Calculated properties

We ran r2SCAN+rVV10 on the band of the O-H stretch of weakly hydrogen-bonded OH bonded to Si (3 modes per cell) at the reacting site before the step O-H* + Hf(OMe)4 → O-Hf(OMe)3* + MeOH on α-cristobalite SiO2(101) with 4.9 single silanols per nm² (1.6 nm² cell) (remark: not checked against measurements) and found that its absolute IR intensity A per cell (E-field perpendicular to the surface) is 53 km/mol.
We ran r2SCAN+rVV10 on the band of the O-H stretch of hydrogen-bonded OH bonded to two Al (the highest in wavenumber of 4 such; one mode per cell) at the reacting site before the step O-H* + O-MoF5* → (O)2MoF4* + HF (earlier: MoF6 binds at O-H and loses F as HF) on hydroxylated alpha-Al2O3 (0001) carrying 15.3 × 10¹⁴ bridging OH/cm² (A_cell = 1.4 nm²) (remark: not checked against measurements) and found that its absolute IR intensity A per cell (E-field perpendicular to the surface) is 77 km/mol.
When the band of the bend of SiH bonded to Cl and two Si (mixed with the wag of SiH2 bonded to two Si; the lower in wavenumber of 2 such; one mode per cell) at the reacting site before the step Cl* + H* → HCl(g) (with both atoms from the first of two neighbouring top atoms that aren't dimerised (SiH-Cl and SiH-H); each site atom also has an outer H) on otherwise hydrogen-saturated 2×1 silicon (001) surface (A_cell = 2.4 nm²) is calculated with rev-vdW-DF2 (remark: not checked against measurements), the absolute IR intensity A per cell (E-field perpendicular to the surface) is 0.0 km/mol.
When the band of the Zr-O stretch of OH bonded to Zr (3 modes per cell) on hydroxylated monoclinic ZrO2(-111), with 2.3 terminal OH, 2.3 bridging OH and 2.3 H2O per nm² (1.3 nm² cell) is calculated with GGA-PBEsol (remark: not checked against measurements; less sure, as it couples to atoms that were held; rough, from few k-points), the infrared intensity per cell, sum of the two in-plane polarizations is 36 km/mol.
We ran GGA-PBEsol on the band of the antisymmetric Hf-O stretch of O bonded to three Hf (mixed with the skeletal bend at Hf bonded to Cl and six O; one mode per cell) at the reacting site after the step O-H* + HfCl4 → O-HfCl3* + HCl on OH-covered monoclinic HfO2(-111) (2.3 terminal OH nm⁻², 2.3 bridging OH nm⁻²) (A_cell = 1.3 nm²) (remark: not checked against measurements; the product may have lower forms; rough, from few k-points) and found that its infrared intensity per cell, sum of the two in-plane polarizations is 350 km/mol.
We ran GGA-PBEsol on the band of the rock of CH2 bonded to C and N (mixed with the rock of CH3 bonded to C; the lower in wavenumber of 2 such; 2 modes per cell) at the reacting site after the step O-H* + Hf(NEtMe)4 → O-Hf(NEtMe)3* + HNEtMe on Ge(100)-2×1 saturated with one OH and one H per dimer (OH groups aligned on one side of the row) (A_cell = 1.3 nm²) (remark: not checked against measurements; the product may have lower forms) and found that its absolute IR intensity A per cell (E-field perpendicular to the surface) is 2.6 km/mol.
We ran r2SCAN+rVV10 on the band of the twist of NH2 bonded to two Si (one mode per cell) at the reacting site after the step N-MoCl4* + NH3 → N-MoCl3(NH2)* + HCl (earlier: MoCl5 binds at N-H and loses Cl as HCl; one surface proton had also moved) on β-Si3N4(0001) with 6.0 NH2 and 6.0 NH per nm² (1.5 nm² cell) (remark: not checked against measurements; the product may have lower forms) and found that its absolute IR intensity A per cell (E-field perpendicular to the surface) is 6.5 km/mol.
When the band of the O-H stretch of hydrogen-bonded OH bonded to Ta (one mode per cell) on Ta2O5 (amorphous, surface OH: 4.7 nm⁻²) (A_cell = 1.3 nm²) is calculated with GGA-PBEsol (remark: not checked against measurements; one small patch, and a learned potential made the glass; rough, from few k-points), the infrared intensity per cell, sum of the two in-plane polarizations is 1800 km/mol.
We ran GGA-PBEsol on the band of the antisymmetric Hf-N stretch of N bonded to two C and Hf (mixed with the rock of CH3 bonded to N; one mode per cell) at the reacting site after the step N-H* + Hf(NMe2)4 → N-Hf(NMe2)3* + HNMe2 on AlN(10-10), with one NH2 on each top Al and one H on each top N (0.9 nm² cell) (remark: not checked against measurements; the product may have lower forms; less sure, as it couples to atoms that were held; rough, from few k-points) and found that its infrared intensity per cell, sum of the two in-plane polarizations is 290 km/mol.
We ran rev-vdW-DF2 on the band of the torsion of OH bonded to Zn (4 modes per cell) on hydroxylated wurtzite ZnO(10-10), with 3.0 terminal OH, 3.0 bridging OH and 3.0 H2O per nm² (1.3 nm² cell) (remark: not checked against measurements) and found that its absolute IR intensity A per cell (E-field perpendicular to the surface) is 14 km/mol.
We ran r2SCAN+rVV10 on the band of the bend of OH bonded to Si (mixed with the motion of the slab's own bonds; Si-O stretch of OH bonded to Si; 3 modes per cell) on Si0.5Ge0.5(100), with OH on each dimer's Si and H on its Ge, on alternate sides of the row (A_cell = 1.2 nm²) (remark: not checked against measurements; this method's intensities are noisy on Si and Ge, and weak ones by twofold or more; one random arrangement of the alloy) and found that its absolute IR intensity A per cell (E-field perpendicular to the surface) is 12 km/mol.